DFT results

We ran r2SCAN meta-GGA on Ba5Au2Ga2 in Cmce and found that its mean atoms-in-molecules (AIM) basin volume for Ba is 32.2 Å^3, its mean atoms-in-molecules (AIM) basin volume for Au is 45.0 Å^3 and its mean atoms-in-molecules (AIM) basin volume for Ga is 40.8 Å^3.

We ran r2SCAN meta-GGA on Rb₃B₆O₁₀Br in R3m, rhombohedral and found that its mean atoms-in-molecules (AIM) basin volume for Rb is 25.1 Å^3, its mean atoms-in-molecules (AIM) basin volume for B is 1.4 Å^3, its mean atoms-in-molecules (AIM) basin volume for O is 15.0 Å^3 and its mean atoms-in-molecules (AIM) basin volume for Br is 43.1 Å^3.

We ran r2SCAN meta-GGA on the barium gold indium germanide Ba₂Au₃InGe₄ in P4̄m2, tetragonal and found that its mean atoms-in-molecules (AIM) basin volume for Ba is 25.6 Å^3, its mean atoms-in-molecules (AIM) basin volume for Au is 25.9 Å^3, its mean atoms-in-molecules (AIM) basin volume for In is 22.2 Å^3 and its mean atoms-in-molecules (AIM) basin volume for Ge is 20.7 Å^3.

When the Ba-Pd-Sn compound BaPdSn in P2₁/c, monoclinic is calculated with r2SCAN meta-GGA, the mean atoms-in-molecules (AIM) basin volume for Ba is 28.8 Å^3, the mean atoms-in-molecules (AIM) basin volume for Pd is 26.9 Å^3 and the mean atoms-in-molecules (AIM) basin volume for Sn is 32.1 Å^3.

When the Ca-Ni-Ga compound Ca₂NiGa₃ in Cm, monoclinic is calculated with r2SCAN meta-GGA, the shortest Ni–Ga bond length is 2.46 Å and the shortest Ca–Ga bond length is 3.01 Å.

When monoclinic BiCrO₃ is calculated with r2SCAN+U shifted to the HSE06 gap, the n(0) is 2.46, the clamped-ion dielectric permittivity ε(∞) is 6.05, the n at 589 nm is 2.56, the birefringence in the long-wavelength limit is 0.046, the Δn(589 nm) is 0.055 and the Abbe number is 19.

When C₁₅H₁₆INO₃ in P2₁, monoclinic is calculated with r2SCAN+rVV10, the valence-band separation E_v1 − E_v2 is 0.00 eV.

When the copper indium aluminum selenide Cu₄In₃AlSe₈ in P1, triclinic is calculated with r2SCAN meta-GGA, the average Bader charge of Cu is 0.42 e, the average Bader charge of In is 1.11 e, the average Bader charge of Al is 2.19 e and the average Bader charge of Se is -0.90 e.

When the Pd-Pt-Cu compound PdPt₂Cu₅ in I4/mmm, tetragonal is calculated with r2SCAN meta-GGA, the plasma energy is 5.51 eV, the rms band velocity at the Fermi level is 7.57 ×10⁵ m/s, the ρ_0λ product is 13.2 ×10⁻¹⁶ Ω m², the ω_p,min is 5.42 eV, the ħω_p (max) is 5.56 eV and the ρλ along the most favorable axis is 13.1 ×10⁻¹⁶ Ω m².

When the Ti-Nb-Au compound Ti₄NbAu₃ in P4/mmm, tetragonal is calculated with r2SCAN meta-GGA, the worst-axis ρ_0λ is 23.2 ×10⁻¹⁶ Ω m².

We ran r2SCAN meta-GGA on the sodium copper zirconium sulfide Na₂Cu₂Zr₃S₈ in C2/m, monoclinic and found that its energy above the convex hull is 0.0 meV per atom, its E_coh is 4.87 eV atom⁻¹ and its density ρ is 3.78 g/cc.

When the rubidium actinium plutonium sulfide Rb₃AcPu₂S₆ in C2/m, monoclinic is calculated with HSE06 hybrid DFT, the calculated E_g^dir is 2.56 eV.